We ran PBEsol on In<sub>2</sub>RbCsI<sub>6</sub> (Cm) and found that its density is 3.896 g/cm³, its mean distance to the nearest neighbour is 2.972 Å, its lattice constant a is 16.49 Å, its lattice constant b is 9.626 Å, its lattice constant c is 7.102 Å and its β of the conventional cell is 113.9 °.
We ran r2SCAN on AlGa<sub>6</sub>P<sub>5</sub>As<sub>2</sub> (R3m) and found that its density is 4.242 g/cm³, its mean distance to the nearest neighbour is 2.372 Å, its lattice constant a is 3.900 Å, its lattice constant c is 66.89 Å and its mean distance from the Ga site to its 4 nearest neighbours is 2.386 Å.
We ran r2SCAN on BiHgBaNa (F-43m) and found that its density is 7.019 g/cm³, its mean distance to the nearest neighbour is 3.525 Å, its lattice constant a is 8.140 Å and its mean distance from the Na site to its 8 nearest neighbours is 3.525 Å.
We ran r2SCAN on orthorhombic Al2CoPt2RuTi2 (C222) and found that its density is 10.24 g/cm³, its mean distance to the nearest neighbour is 2.640 Å, its lattice constant a is 5.906 Å, its lattice constant b is 6.512 Å, its lattice constant c is 5.900 Å and its mean distance from Co to its 12 nearest neighbours is 2.745 Å.
When Zn<sub>3</sub>Ga<sub>4</sub>Ba (P4/mmm) is calculated with r2SCAN, the density is 6.291 g/cm³, the mean distance to the nearest neighbour is 2.711 Å, the lattice constant a is 4.451 Å, the lattice constant c is 8.159 Å and the mean distance from the Zn site to its first shell of neighbours is 2.621 Å.
We ran PBEsol on Zn<sub>5</sub>Se<sub>3</sub>STe (Cm) and found that its density is 5.292 g/cm³, its mean distance to the nearest neighbour is 2.410 Å, its lattice constant a is 20.82 Å, its lattice constant b is 4.008 Å, its lattice constant c is 5.652 Å and its β of the conventional cell is 105.7 °.
When GaTi (Cmcm) is calculated with r2SCAN, the density is 6.137 g/cm³, the mean distance to the nearest neighbour is 2.588 Å, the lattice constant a is 3.144 Å, the lattice constant b is 10.21 Å, the lattice constant c is 3.963 Å and the shortest distance from Ga to another atom is 2.521 Å.
We ran r2SCAN on Nb<sub>2</sub>Mg<sub>3</sub>O<sub>8</sub> (R-3m) and found that its density is 4.133 g/cm³, its mean distance to the nearest neighbour is 1.907 Å, its lattice constant a is 6.089 Å, its lattice constant c is 14.52 Å and its mean distance from the Nb site to its 4 nearest neighbours is 1.859 Å.